First-principles data

Calculations on LiTcF6 (Fm-3m, cubic) with DFT-r2SCAN yield an E_f of -2.44 eV per atom.

Calculations on MgIn2SeS3 (P1, triclinic) (uniaxial [100] strain of +3.6%, laterally clamped) with DFT-PBEsol yield a total energy per atom referenced to zero strain of 3.797 meV/atom and a stress along the uniaxial loading direction (positive for tension) of 1.301 GPa.

With DFT (LDA), we obtain for Y4AgCd (P4/mmm, tetragonal) an average volume per atom of 25.5 A^3/atom.

Calculations on Cu2Ga2Se3S (C2, monoclinic) (4 GPa) with MS1 yield an average volume per atom of 20.0 A^3/atom.

Calculations on RbKCd2Sb2 (P-3m1) with DFT-HSE06 yield a theoretical band gap Eg of 0.74 eV.

With DFT-PBEsol, we obtain for W4Ag (I4/m, tetragonal) a bulk resistivity at room temperature of 34.0 μΩ cm.

Calculations on TaNb3V2C3 (P3m1) with DFT-HSE06 (remark: doubtful: it includes the strain energy of another functional's geometry) yield an E_f of -0.62 eV per atom.

With MACE-MPA-0 (machine-learned potential), we obtain for LaOsSi3 (I4mm, tetragonal) a lowest zone-center optical phonon frequency (negative if imaginary) of 100.8 1/cm.

Calculations on Lu2YAlO6 (R-3, rhombohedral) with DFT-PBEsol yield a Debye temperature from elastic wave velocities of 449.1 K.

With DFT-PBEsol, we obtain for Mg2Cd3SeS4 (Cm, monoclinic) (remark: without LO-TO splitting) a highest optical phonon frequency at Γ of 345 1/cm.

With DFT-PBEsol, we obtain for BaAu2SiTe3Se (P1, triclinic) (uniaxial [100] strain of +1.6%, laterally clamped) a total energy per atom referenced to zero strain of 0.886 meV/atom and a stress along the uniaxial loading direction (positive for tension) of 0.583 GPa.

With DFT-HSE06, we obtain for PtAl5 (P-3m1, trigonal) a lowest zone-center optical phonon frequency (negative if imaginary) of 74.97 1/cm.

With DFT-HSE06, we obtain for BeGaAlTe4 (I-4, tetragonal) (biaxially strained by -0.8% in the (001) plane) an a of 5.806 Å, a lattice constant c of 11.86 Å, a ρ_calc of 5.119 g/cc, an average nearest-neighbor distance of 2.510 Å, a minimum first-shell coordination distance d_min of Te of 2.461 Å and a longest Te–X distance (X = first-shell neighbor) of 2.633 Å.

Calculations on Ca4MgSe5 (R-3m) with revTPSS (remark: doubtful: it includes the strain energy of another functional's geometry) yield an E_f of -1.99 eV per atom.

Calculations on rock-salt MgSe (strained +5.4% in shear between [110] and [001]) with HSE03 yield a theoretical minimum vertical band gap of 3.059 eV, a total energy per atom referenced to zero strain of 8.605 meV/atom and a σ_shear of 2.517 GPa. In experiments on unstrained MgSe (zinc blende, F-43m), the band gap is 4.05 eV (300 K).

With DFT-r2SCAN, we obtain for Zr4Ga3Si5 (Cm, monoclinic) an E_f of -0.61 eV per atom.

With revTPSS, we obtain for SrLa (P4/nmm, tetragonal) (keeping the CaLa lattice) a DOS within ~0.2 eV of EF of 1.158 states/eV per atom.

With PET-OMat-S (machine-learned potential), we obtain for Nb3CN2 (Amm2, orthorhombic) an average volume per atom of 11.9 A^3/atom.

Calculations on B2 TiRu (strained +2.25% in shear between [001] and [110]) with DFT (LDA) (remark: without LO-TO splitting) yield a highest optical phonon frequency at Γ of 244 1/cm.

With HISS+SOC, we obtain for ZrMoN2 (Pmmn, orthorhombic) (keeping the ZrTiN2 lattice) a theoretical band gap Eg of 0.00 eV.

With CHGNet 0.3.0 (machine-learned potential), we obtain for PbSnSSe (R3m) (-0.8% uniaxial strain along [1-100]) an average volume per atom of 27.4 A^3/atom.

Calculations on MgZnHgCl6 (Cm, monoclinic) with r2SCAN+D3(BJ) yield an average distance from Hg to its 6 nearest neighbors of 2.667 Å and an average distance from Zn to its 6 nearest neighbors of 2.477 Å.

Calculations on CsCl-type PdAl with rSCAN (remark: doubtful: it includes the strain energy of another functional's geometry) yield an E_f of -0.88 eV per atom. As measured, PdAl (phase not stated) has a formation enthalpy of -180 kJ/mol, or -0.95 eV/atom.

With SG4, we obtain for TiNbCo2NiAl (C2/m) an average volume per atom of 12.7 A^3/atom.

Calculations on ZrPtZn2 (F-43m, cubic) with DFT-r2SCAN yield an E_f of -0.66 eV per atom.

With vdW-DF-cx, we obtain for ScInAl2N4 (P-4m2, tetragonal) (biaxially strained by +2.4% in the (001) plane) an average volume per atom of 12.9 A^3/atom.

Calculations on orthorhombic NaBF4 (3 GPa) with DFT-PBEsol yield a lowest zone-center optical phonon frequency (negative if imaginary) of 33.70 1/cm.

Calculations on Nb3C2 (R3m, rhombohedral) with DFT-HSE06 (remark: doubtful: it includes the strain energy of another functional's geometry) yield an E_f of -0.62 eV per atom.

With N12, we obtain for LaAgBi2 (P4/nmm) (remark: doubtful: it relaxed to a cell whose proportions differ from the given one's by over 8%) a B0 of 60 GPa.

Calculations on BaMgCu2V2O8 (P-3, trigonal) with r2SCAN+D3(BJ)-ATM (remark: without LO-TO splitting) yield a highest optical phonon frequency at Γ of 845 1/cm.

Calculations on MoCu2 (P4/mmm) with DFT-PBEsol yield a ρλ along the c-axis of 5.777 10⁻¹⁶ Ω m².

Calculations on SrCoCu2O4 (P4/mmm) with DFT-r2SCAN yield a magnetic moment of 0.31 μB per atom.